First-principles data

Formula & Space group & System & Functional & Result \\
\hline
Sc2Zn3Ga3 & Pmmm & interstitial N & DFT (r2SCAN) & E$_{bind}$ (single N interstitial) 0.65 eV; V(host + one N atom) − V(host) 7.4 Å3; N-induced change in net cell magnetic moment (one atom added) 0.00 μ_B \\
TaBa$_{2}$O$_{4}$ & I4/mmm & V$_{O}^{0}$ center & DFT (r2SCAN) & ΔM$_{tot}$ per vacancy 0.00 μ_B \\
AgPt$_{5}$Sc$_{6}$ & Immm & - & DFT (r2SCAN) & cell volume per atom 18.0 Å^3/atom \\
Ba12TiRu3O28 & P1 & - & DFT (r2SCAN) & mass per unit volume 5.81 g/cc; E$_{hull}$ (compound itself excluded from the hull) 186 meV per atom; cohesive energy 5.00 eV per atom \\